r2SCAN on r2SCAN+rVV10 geometries run on bare monoclinic ZrO2(-111), surface Zr atom (bonded to 6 O, and to Cl of the adsorbate; 1.3 Å below the adsorbate-free surface's top heavy atom; one of 2 alike) beside intact adsorbed MoOCl4, coverage 0.75 per nm² (remark: partly dissociated, with a bond stretched by over 18%) finished: Zr Bader charge (ground state) = 2.63 e, Bader charge of Zr with the core hole (hole charge included) = 2.66 e, full span of initial-state Zr 3d5/2 XPS shifts within the set of like atoms (highest − lowest) = 0.06 eV